DFT results

Calculations on ruthenium disulphide (RuS₂) (Pnnm) (temperature: 600, bands: hse06, doping: 21) with Boltzmann transport at a constant relaxation time (r²SCAN's bands fitted to HSE06's, with spin-orbit coupling) yield a Seebeck coefficient at 600 K and an electron concentration of 10²¹ cm⁻³ in the constant relaxation time approximation of -45 μV/K, a m*_cond (n-type, n = 10²¹ cm⁻³, T = 600 K) of 0.77 mₑ, an n-type Fermi surface complexity factor Nv*K* (10²¹ cm⁻³, 600 K) of 1.0, a power factor S²σ at optimal electron doping at 600 K for a relaxation time of 10 fs of 10.5 μW/(cm K²), a (S²σ)_max for electron doping along the highest-PF axis (CRTA, τ = 10 fs, T = 600 K) of 14.1 μW/(cm K²) and a best-to-worst-axis S²σ ratio at 600 K, at the electron concentration that maximises the best-axis S²σ of 3.6.

With a constant relaxation time in r²SCAN with spin-orbit coupling, we obtain for RaSr2PbTe4 (Cmmm) (temperature: 600, doping: 21) a Seebeck coefficient at 600 K and an electron concentration of 10²¹ cm⁻³ in the constant relaxation time approximation of -78 μV/K and a S (p-type, 10²¹ cm⁻³, 600 K, constant τ) of 156 μV/K.

Calculations on As2S3 (R3c) (temperature: 600, bands: hse06, doping: 21) with Boltzmann transport at a constant relaxation time (r²SCAN's bands fitted to HSE06's, with spin-orbit coupling) yield a Seebeck coefficient at 600 K and an electron concentration of 10²¹ cm⁻³ in the constant relaxation time approximation of -164 μV/K, a m*_cond (n-type, n = 10²¹ cm⁻³, T = 600 K) of 1.32 mₑ, an n-type Fermi surface complexity factor Nv*K* (10²¹ cm⁻³, 600 K) of 4.3, a power factor S²σ at optimal electron doping at 600 K for a relaxation time of 10 fs of 57.3 μW/(cm K²), a (S²σ)_max for electron doping along the highest-PF axis (CRTA, τ = 10 fs, T = 600 K) of 57.4 μW/(cm K²) and a best-to-worst-axis S²σ ratio at 600 K, at the electron concentration that maximises the best-axis S²σ of 1.0.

With Boltzmann transport at a constant relaxation time (r²SCAN's bands fitted to HSE06's, with spin-orbit coupling), we obtain for RhGeTe (Pbca) (temperature: 600, bands: hse06, doping: 21) a Seebeck coefficient at 600 K and an electron concentration of 10²¹ cm⁻³ in the constant relaxation time approximation of -69 μV/K, a m*_cond (n-type, n = 10²¹ cm⁻³, T = 600 K) of 0.88 mₑ, an n-type Fermi surface complexity factor Nv*K* (10²¹ cm⁻³, 600 K) of 1.6, a power factor S²σ at optimal electron doping at 600 K for a relaxation time of 10 fs of 9.4 μW/(cm K²), a (S²σ)_max for electron doping along the highest-PF axis (CRTA, τ = 10 fs, T = 600 K) of 17.2 μW/(cm K²) and a best-to-worst-axis S²σ ratio at 600 K, at the electron concentration that maximises the best-axis S²σ of 1.3.

With Boltzmann transport at a constant relaxation time (r²SCAN's bands fitted to HSE06's, with spin-orbit coupling), we obtain for Ca₂ReAgH₆ (Fm-3m) (temperature: 600, bands: hse06, doping: 21) a Seebeck coefficient at 600 K and an electron concentration of 10²¹ cm⁻³ in the constant relaxation time approximation of -88 μV/K, a m*_cond (n-type, n = 10²¹ cm⁻³, T = 600 K) of 0.81 mₑ, an n-type Fermi surface complexity factor Nv*K* (10²¹ cm⁻³, 600 K) of 2.7, a power factor S²σ at optimal electron doping at 600 K for a relaxation time of 10 fs of 29.8 μW/(cm K²), a (S²σ)_max for electron doping along the highest-PF axis (CRTA, τ = 10 fs, T = 600 K) of 29.8 μW/(cm K²) and a best-to-worst-axis S²σ ratio at 600 K, at the electron concentration that maximises the best-axis S²σ of 1.0.

Calculations on arsenic(II) sulfide (As₄S₄) (I-42m) (temperature: 600, bands: hse06, doping: 21) with Boltzmann transport at a constant relaxation time (r²SCAN's bands fitted to HSE06's, with spin-orbit coupling) yield a Seebeck coefficient at 600 K and an electron concentration of 10²¹ cm⁻³ in the constant relaxation time approximation of -103 μV/K, a m*_cond (n-type, n = 10²¹ cm⁻³, T = 600 K) of 1.52 mₑ, an n-type Fermi surface complexity factor Nv*K* (10²¹ cm⁻³, 600 K) of 1.4, a power factor S²σ at optimal electron doping at 600 K for a relaxation time of 10 fs of 19.7 μW/(cm K²), a (S²σ)_max for electron doping along the highest-PF axis (CRTA, τ = 10 fs, T = 600 K) of 43.6 μW/(cm K²) and a best-to-worst-axis S²σ ratio at 600 K, at the electron concentration that maximises the best-axis S²σ of 4.1.

Calculations on TlCu₂TaTe₄ (Ama2) (temperature: 600, bands: hse06, doping: 21) with Boltzmann transport at a constant relaxation time (r²SCAN's bands fitted to HSE06's, with spin-orbit coupling) yield a Seebeck coefficient at 600 K and an electron concentration of 10²¹ cm⁻³ in the constant relaxation time approximation of -97 μV/K, a m*_cond (n-type, n = 10²¹ cm⁻³, T = 600 K) of 1.73 mₑ, an n-type Fermi surface complexity factor Nv*K* (10²¹ cm⁻³, 600 K) of 1.0, a power factor S²σ at optimal electron doping at 600 K for a relaxation time of 10 fs of 17.4 μW/(cm K²), a (S²σ)_max for electron doping along the highest-PF axis (CRTA, τ = 10 fs, T = 600 K) of 20.5 μW/(cm K²) and a best-to-worst-axis S²σ ratio at 600 K, at the electron concentration that maximises the best-axis S²σ of 1.3.

With Boltzmann transport at a constant relaxation time (r²SCAN's bands fitted to HSE06's, with spin-orbit coupling), we obtain for Ti₃Nb₃SbTe₁₃ (R3m) (temperature: 600, bands: hse06, doping: 21) a Seebeck coefficient at 600 K and an electron concentration of 10²¹ cm⁻³ in the constant relaxation time approximation of -70 μV/K, a m*_cond (n-type, n = 10²¹ cm⁻³, T = 600 K) of 1.27 mₑ, an n-type Fermi surface complexity factor Nv*K* (10²¹ cm⁻³, 600 K) of 0.9, a power factor S²σ at optimal electron doping at 600 K for a relaxation time of 10 fs of 22.6 μW/(cm K²), a (S²σ)_max for electron doping along the highest-PF axis (CRTA, τ = 10 fs, T = 600 K) of 28.0 μW/(cm K²) and a best-to-worst-axis S²σ ratio at 600 K, at the electron concentration that maximises the best-axis S²σ of 1.4.

Calculations on Li₃ScTi₄Co₂Ni₃Ge₅ (C2) (temperature: 600, bands: hse06, doping: 21) with Boltzmann transport at a constant relaxation time (r²SCAN's bands fitted to HSE06's, with spin-orbit coupling) yield a Seebeck coefficient at 600 K and an electron concentration of 10²¹ cm⁻³ in the constant relaxation time approximation of -113 μV/K, a m*_cond (n-type, n = 10²¹ cm⁻³, T = 600 K) of 2.00 mₑ, an n-type Fermi surface complexity factor Nv*K* (10²¹ cm⁻³, 600 K) of 1.1, a power factor S²σ at optimal electron doping at 600 K for a relaxation time of 10 fs of 19.7 μW/(cm K²), a (S²σ)_max for electron doping along the highest-PF axis (CRTA, τ = 10 fs, T = 600 K) of 37.1 μW/(cm K²) and a best-to-worst-axis S²σ ratio at 600 K, at the electron concentration that maximises the best-axis S²σ of 4.2.

Calculations on ScRhSe3 (R3c) (temperature: 600, bands: hse06, doping: 21) with Boltzmann transport at a constant relaxation time (r²SCAN's bands fitted to HSE06's, with spin-orbit coupling) yield a Seebeck coefficient at 600 K and an electron concentration of 10²¹ cm⁻³ in the constant relaxation time approximation of -97 μV/K, a m*_cond (n-type, n = 10²¹ cm⁻³, T = 600 K) of 0.82 mₑ, an n-type Fermi surface complexity factor Nv*K* (10²¹ cm⁻³, 600 K) of 3.1, a power factor S²σ at optimal electron doping at 600 K for a relaxation time of 10 fs of 37.9 μW/(cm K²), a (S²σ)_max for electron doping along the highest-PF axis (CRTA, τ = 10 fs, T = 600 K) of 40.0 μW/(cm K²) and a best-to-worst-axis S²σ ratio at 600 K, at the electron concentration that maximises the best-axis S²σ of 1.2.

Calculations on CuScSe₂ (P3m1) (temperature: 600, bands: hse06, doping: 21) with Boltzmann transport at a constant relaxation time (r²SCAN's bands fitted to HSE06's, with spin-orbit coupling) yield a Seebeck coefficient at 600 K and an electron concentration of 10²¹ cm⁻³ in the constant relaxation time approximation of -131 μV/K, a m*_cond (n-type, n = 10²¹ cm⁻³, T = 600 K) of 0.92 mₑ, an n-type Fermi surface complexity factor Nv*K* (10²¹ cm⁻³, 600 K) of 4.6, a power factor S²σ at optimal electron doping at 600 K for a relaxation time of 10 fs of 52.9 μW/(cm K²), a (S²σ)_max for electron doping along the highest-PF axis (CRTA, τ = 10 fs, T = 600 K) of 76.7 μW/(cm K²) and a best-to-worst-axis S²σ ratio at 600 K, at the electron concentration that maximises the best-axis S²σ of 8.9.

Calculations on full-Heusler Fe₂TaAl (temperature: 600, bands: hse06, doping: 21) with Boltzmann transport at a constant relaxation time (r²SCAN's bands fitted to HSE06's, with spin-orbit coupling) yield a Seebeck coefficient at 600 K and an electron concentration of 10²¹ cm⁻³ in the constant relaxation time approximation of -111 μV/K, a m*_cond (n-type, n = 10²¹ cm⁻³, T = 600 K) of 0.93 mₑ, an n-type Fermi surface complexity factor Nv*K* (10²¹ cm⁻³, 600 K) of 3.2, a power factor S²σ at optimal electron doping at 600 K for a relaxation time of 10 fs of 37.4 μW/(cm K²), a (S²σ)_max for electron doping along the highest-PF axis (CRTA, τ = 10 fs, T = 600 K) of 37.4 μW/(cm K²) and a best-to-worst-axis S²σ ratio at 600 K, at the electron concentration that maximises the best-axis S²σ of 1.0.

Calculations on Ca₂RuPdH₆ (Fm-3m) (temperature: 600, bands: hse06, doping: 21) with Boltzmann transport at a constant relaxation time (r²SCAN's bands fitted to HSE06's, with spin-orbit coupling) yield a Seebeck coefficient at 600 K and an electron concentration of 10²¹ cm⁻³ in the constant relaxation time approximation of -72 μV/K, a m*_cond (n-type, n = 10²¹ cm⁻³, T = 600 K) of 0.59 mₑ, an n-type Fermi surface complexity factor Nv*K* (10²¹ cm⁻³, 600 K) of 3.1, a power factor S²σ at optimal electron doping at 600 K for a relaxation time of 10 fs of 28.5 μW/(cm K²), a (S²σ)_max for electron doping along the highest-PF axis (CRTA, τ = 10 fs, T = 600 K) of 28.5 μW/(cm K²) and a best-to-worst-axis S²σ ratio at 600 K, at the electron concentration that maximises the best-axis S²σ of 1.0.

With Boltzmann transport at a constant relaxation time (r²SCAN's bands fitted to HSE06's, with spin-orbit coupling), we obtain for AgScOSe (P4/nmm) (temperature: 600, bands: hse06, doping: 21) a Seebeck coefficient at 600 K and an electron concentration of 10²¹ cm⁻³ in the constant relaxation time approximation of -112 μV/K, a m*_cond (n-type, n = 10²¹ cm⁻³, T = 600 K) of 0.86 mₑ, an n-type Fermi surface complexity factor Nv*K* (10²¹ cm⁻³, 600 K) of 3.7, a power factor S²σ at optimal electron doping at 600 K for a relaxation time of 10 fs of 41.2 μW/(cm K²), a (S²σ)_max for electron doping along the highest-PF axis (CRTA, τ = 10 fs, T = 600 K) of 71.9 μW/(cm K²) and a best-to-worst-axis S²σ ratio at 600 K, at the electron concentration that maximises the best-axis S²σ of 2.5.

Calculations on Cu₃O (P4₂/nnm) (temperature: 600, bands: hse06, doping: 21) with Boltzmann transport at a constant relaxation time (r²SCAN's bands fitted to HSE06's, with spin-orbit coupling) yield a Seebeck coefficient at 600 K and an electron concentration of 10²¹ cm⁻³ in the constant relaxation time approximation of -87 μV/K, a m*_cond (n-type, n = 10²¹ cm⁻³, T = 600 K) of 0.71 mₑ, an n-type Fermi surface complexity factor Nv*K* (10²¹ cm⁻³, 600 K) of 3.1, a power factor S²σ at optimal electron doping at 600 K for a relaxation time of 10 fs of 12.4 μW/(cm K²), a (S²σ)_max for electron doping along the highest-PF axis (CRTA, τ = 10 fs, T = 600 K) of 15.0 μW/(cm K²) and a best-to-worst-axis S²σ ratio at 600 K, at the electron concentration that maximises the best-axis S²σ of 2.2.

With Boltzmann transport at a constant relaxation time (r²SCAN's bands fitted to HSE06's, with spin-orbit coupling), we obtain for KCuO (Cmcm) (temperature: 600, bands: hse06, doping: 21) a Seebeck coefficient at 600 K and an electron concentration of 10²¹ cm⁻³ in the constant relaxation time approximation of -118 μV/K, a m*_cond (n-type, n = 10²¹ cm⁻³, T = 600 K) of 1.39 mₑ, an n-type Fermi surface complexity factor Nv*K* (10²¹ cm⁻³, 600 K) of 2.0, a power factor S²σ at optimal electron doping at 600 K for a relaxation time of 10 fs of 29.4 μW/(cm K²), a (S²σ)_max for electron doping along the highest-PF axis (CRTA, τ = 10 fs, T = 600 K) of 47.1 μW/(cm K²) and a best-to-worst-axis S²σ ratio at 600 K, at the electron concentration that maximises the best-axis S²σ of 2.4.